{"formula": "Nb₈Re", "sg": "I4/mmm", "case": "P = 16 GPa", "xc": "PET-OMat-S (machine-learned potential)", "cell volume per atom [A^3/atom]": 16.6}
{"formula": "Nb3W4Mo", "sg": "I4/mmm", "case": "at 10 GPa", "xc": "GGA-PBEsol", "mean density of states in a window of roughly ±0.4 eV centred on EF [states/eV per atom]": 0.487}
{"formula": "Ru₄IrCo", "sg": "P3m1", "xc": "GGA-PBEsol", "mean density of states in a window of roughly ±0.2 eV centred on EF [states/eV per atom]": 0.884, "spin polarization near the Fermi level [%]": -3.78, "highest spin moment of any atom [μB]": 1.246}
{"formula": "NaLi₂Rh₃O₆", "sg": "R3̄", "xc": "HSE", "electron effective mass [m0]": 0.78}
{"formula": "CaInI₃", "sg": "R3m", "xc": "HSE", "calculated bandgap energy [eV]": 4.18}
{"formula": "Pd₃Si₄", "sg": "C2/m", "xc": "N12", "mean density of states in a window of roughly ±0.2 eV centred on EF [states/eV per atom]": 0.339}
{"formula": "NdRh₆Ge₄", "sg": "P6̄m2", "case": "P = 16 GPa", "xc": "GGA-PBEsol", "cell volume per atom [A^3/atom]": 14.3}
{"formula": "SnGeSi₄C₄", "sg": "Cm", "case": "P = 3 GPa", "xc": "GGA-PBEsol", "mean density of states in a window of roughly ±0.2 eV centred on EF [states/eV per atom]": 0.088}
{"formula": "In2SnSTe2", "sg": "P3m1", "xc": "DFT-LDA", "remark": "doubtful", "mean density of states in a window of roughly ±0.2 eV centred on EF [states/eV per atom]": 0.457}
{"formula": "Pb₄SnSe₂Te₃", "sg": "R3̄m", "case": "+2.25% biaxial strain parallel to (0001), zero out-of-plane strain", "xc": "r²SCAN", "ΔE vs. the undeformed cell [meV/atom]": 9.804, "mean in-plane stress (negative in compression) [GPa]": 2.096}
{"formula": "Hf₃VO₈", "sg": "Pm", "xc": "PET-OMat-S (machine-learned potential)", "remark": "doubtful", "lowest optical-branch frequency at the BZ center (negative for an imaginary mode) [cm-1]": 21.78}
{"formula": "Na₂TiN₂", "sg": "P3̄m1", "xc": "r2SCAN+SOC", "cell volume per atom [A^3/atom]": 15.0}
{"formula": "ScBN₂", "sg": "C2/m", "case": "[100] axis strained uniaxially by -1%", "xc": "GGA-PBEsol", "mean density of states in a window of roughly ±0.2 eV centred on EF [states/eV per atom]": 0.104, "ΔE vs. the undeformed cell [meV/atom]": 1.002, "axial stress under uniaxial loading (tensile positive) [GPa]": -3.717}
{"formula": "Rh₂CoAl₂", "sg": "I4/mmm", "xc": "GGA-PBEsol", "cell volume per atom [A^3/atom]": 13.2}
{"formula": "Pt₃ZnSb₂", "sg": "Cmcm", "xc": "r2SCAN+rVV10+SOC", "remark": "doubtful: it includes the strain energy of another functional's geometry", "enthalpy of formation [eV per atom]": -0.40}
{"formula": "ZrRh₄Ga₃", "sg": "R3̄m", "case": "(0001) in-plane biaxial strain of -1%", "xc": "GGA-PBEsol", "mean density of states in a window of roughly ±0.2 eV centred on EF [states/eV per atom]": 0.544, "ΔE vs. the undeformed cell [meV/atom]": 2.945, "mean in-plane stress (negative in compression) [GPa]": -3.084}
{"formula": "C₁₃H₁₇F₂N₅O₂Pt", "sg": "P1̄", "xc": "rVV10", "mass per unit volume [g cm⁻³]": 2.246, "average nearest-neighbor distance ⟨dNN⟩ [Å]": 1.185, "a [Å]": 6.530, "b [Å]": 11.37, "c [Å]": 11.93, "first-shell ⟨d⟩ at the F site [Å]": 1.949}
{"formula": "Cd₈S₆TeSe", "sg": "Pm", "case": "with the lattice vectors of Hg₈S₆TeSe", "xc": "GGA-PBEsol", "orientationally averaged effective hole mass (harmonic average) [m0]": 0.279, "median optical excitation energy [eV]": 4.787}
{"formula": "Be2CdZnSe4", "sg": "I-42m", "xc": "PET-OMat-S (machine-learned potential)", "enthalpy of formation [eV per atom]": -0.68}
{"formula": "AmSb (americium antimonide)", "sg": "R3̄m", "xc": "SCAN+rVV10", "mean density of states in a window of roughly ±0.4 eV centred on EF [states/eV per atom]": 2.241, "highest spin moment of any atom [μB]": 6.603}
{"formula": "Ga2Al4As5P", "sg": "P3m1", "xc": "r²SCAN", "mass per unit volume [g cm⁻³]": 4.029, "average nearest-neighbor distance ⟨dNN⟩ [Å]": 2.431, "a [Å]": 3.977, "c [Å]": 19.65, "mean As-site bond distance (CN = 4) [Å]": 2.451}
{"formula": "α-Bi₂SeO₅", "sg": "Aem2", "case": "+3.6% shear, axes [001] and [100]", "xc": "HSE06+D3(BJ)", "remark": "doubtful", "electron effective mass [m0]": 0.66}
{"formula": "Li₂Ba₂SbBi", "sg": "P6̄m2", "case": "+1.5% shear, axes [0001] and [112̄0]", "xc": "r²SCAN", "remark": "doubtful", "electron effective mass [m0]": 0.37}
{"formula": "HfZrNi2Si4", "sg": "P4mm", "case": "at 4 GPa", "xc": "GGA-PBEsol", "cell volume per atom [A^3/atom]": 14.3}